Calculated properties

Q: What does MACE-MPA-0+D3(BJ) (machine-learned potential) give for a (11-20)-oriented surface of trigonal ordered Mg0.5Cd0.25Zn0.25O [P3m1, #156] (8.3 Å thick film)?
A: The surface energy γ is 1.3 J m⁻².

Task: estimate the LDA result for a sheet of BiSbTe3 [C2/m] (1 layer).
Answer: calculated E_g (direct) 1.048 eV

Task: estimate the PBEsol result for the (001) surface of NaPF6 [Fm-3m] (3.9 Å film).
Answer: CBM depth below vacuum 1.9 eV

Q: What does PET-OMat-S (machine-learned potential) give for carbon incorporated on the phosphorus sublattice in tetragonal InB2P2As [I-4m2, #119] (substituted fraction x = 1/10)?
A: The ΔE_sub is 1.3 eV.

Q: What does PBEsol give for a (100) film of HfO2 (about 12 Å thick, with Se for the outermost O)?
A: The average nearest-neighbor distance ⟨d_NN⟩ is 2.108 Å, the z_max − z_min of the atomic positions is 12.80 Å and the substituent–host NN distance in the slab is 2.532 Å.

Q: What does LDA give for a (11-20)-oriented surface of trigonal strontium cadmium tin hydride (SrCdSnH2) [P3m1, #156] (11.9 Å thick film)?
A: The CBM depth below vacuum is 4.2 eV.

Q: What does PET-OMat-S (machine-learned potential) give for rhombohedral TiW4 intermetallic [R-3m, #166]?
A: The Hill-averaged shear modulus G_H is 88.12 GPa, the Hill-averaged Young's modulus is 236.7 GPa, the elastic modulus C11 is 366.9 GPa, the elastic modulus C12 is 195.1 GPa, the elastic modulus C13 is 194.8 GPa and the elastic modulus C33 is 362.6 GPa.

Q: What does r2SCAN give for Cr substituting for Mo (site 1 of 3) in Mo3Ru6Co [P3m1] (16.7% Cr)?
A: The electronic DOS in a window of about ±0.4 eV centered on the Fermi energy is 0.925 states/eV per atom, the spin polarization ratio near the Fermi energy is -4.65 % and the max. atomic spin moment m_s is 2.342 μB.

Q: What does PBE give for a (110) film of InP (about 8 Å thick, with As for the outermost P)?
A: The ionization energy is 4.8 eV.

Task: estimate the PET-OMAD-S+D3(BJ) (machine-learned potential) result for a 2D sheet of monoclinic HfS3 (hafnium trisulfide) [P2_1/m, #11] (1L).
Answer: energy of cleavage 0.6 J m⁻²

Task: estimate the LDA result for a 2D sheet of monoclinic WMo2S4Se2 [Cm, #8] (1L).
Answer: reciprocal of the direction-averaged inverse hole effective mass 0.553 m0

Task: estimate the HSE06@PBE result for a (100)-oriented surface of monoclinic InGaO3 [C2/m, #12] (12.9 Å thick film) (remark: doubtful: differences from other cells or methods may come from unequal k-meshes, smearings or other settings).
Answer: calculated E_g (direct) 3.191 eV
Measurements on bulk InGaO3 (β-Ga2O3 type, C2/m) find a band gap of 3.3 eV (approximate).

Task: estimate the r2SCAN result for a (010)-oriented surface of β-iron monoboride [Pnma, #62] (7.4 Å thick film) (remark: doubtful: it includes the strain energy of another functional's geometry).
Answer: surface energy γ 3.0 J m⁻²

Q: What does r2SCAN+rVV10 give for monoclinic MoSSe [Cm, #8]?
A: The average volume per atom is 19 Å³ per atom.

Task: estimate the PBE result for the (111) surface of Cs2ZrI6 [Fm-3m] (6.7 Å film).
Answer: ionization energy 5.6 eV

Q: What does MS2 give for the neutral oxygen vacancy (site 3 of 4) in monoclinic calcium zirconium niobium oxide (CaZrNb2O8) [C2, #5] (24-atom simulation cell, with respect to the elemental phases) (remark: doubtful: it includes the strain energy of another functional's geometry)?
A: The formation energy is 5.7 eV.